Sr3Ca2Bi4 in P21/c by r²SCAN+rVV10 => energy offset between the first and second valence bands 0.00 eV
Al2Sn(BO3)2F2 in I4_1/amd, tetragonal, 119Sn Mössbauer spectrum by r2SCAN => δ_IS (Sn, rel. to CaSnO3 or SnO2) 3.23 mm/s, Sn quadrupole splitting 1.77 mm/s, principal EFG component V_zz at the Sn site -21.0 ×10²¹ V/m², EFG asymmetry parameter η at the Sn site 0.32
C18H20N4 in P-1, triclinic by r²SCAN+rVV10 => heat of formation -0.02 eV atom⁻¹
Ba4TbSbO8 in Cmmm, orthorhombic by r²SCAN shifted to the HSE06 gap => n_a(589 nm) 1.93, refractive index at 589 nm for light polarized along b 1.97, refractive index at 589 nm for light polarized along c 1.93